First-principles data

We ran B3PW91 on enargite-type copper thiophosphate (-0.5% isotropic strain within the (010) plane) and found that its computed Eg (direct) is 2.728 eV. When MgTiAuCu (F-43m) (at the lattice parameters of MgTiAuAg) is calculated with PBEsol, the electron-phonon coupling constant λ is 0.459 and the mean free path of electrons at room temperature is 3.678 nm. We ran MACE-MPA-0 (machine-learned potential) on AlHf4N4 (I4/m) (at 8 GPa) and found that its wavenumber of the lowest-lying optical phonon at the Brillouin zone centre (negative if imaginary) is 91.17 1/cm. We ran r²SCAN on TaNi6In (P-6m2) and found that its 300 K lattice-scattering resistivity in the basal plane is 50.97 μΩ cm, its c-axis ρe-ph at room temperature is 25.82 μΩ cm, its electron-phonon coupling constant λ is 0.209 and its mean free path of electrons at room temperature is 10.97 nm. We ran LDA on SbGa3P4 (P3m1) and found that its average DOS within approximately ±0.2 eV of the Fermi level is 0.312 states/eV per atom. We ran PBEsol on CaMgTl2Cl6 (R-3) and found that its total (electronic + ionic) dielectric constant is 17. When TiAgCo4 (F-43m) is calculated with r²SCAN (remark: doubtful), the formation energy is 0.0 eV/atom. When ordered Ga0.5Al0.5N (Pmmn) (shear strain of +4.5% between the [010] and [001] directions) is calculated with PBEsol, the wavenumber of the lowest-lying optical phonon at the Brillouin zone centre (negative if imaginary) is 151.9 1/cm, the Tr(κL)/3 at room temperature is 14.87 W m-1 K-1 and the lattice thermal conductivity (κxx + κyy + κzz)/3 at room temperature with one isotope per element is 14.95 W m-1 K-1.